Calculations on a substitutional Ni impurity at the Sn site in rutile SnO2 (charge -1, spin 3/2, about D2h symmetry, nucleus: Sn with 6 O at 2.06 to 2.07 Å, 5.74 Å from the atom with the most spin, mean of 8 alike) with hybrid DFT (HSE06) (remark: the ground state is unsure; the isotropic part lacks core polarization) yield a principal ¹¹⁹Sn hyperfine value (smallest in size) of 1.56 MHz, a principal ¹¹⁹Sn hyperfine value (middle in size) of 1.94 MHz and a principal ¹¹⁹Sn hyperfine value (largest in size) of 2.07 MHz.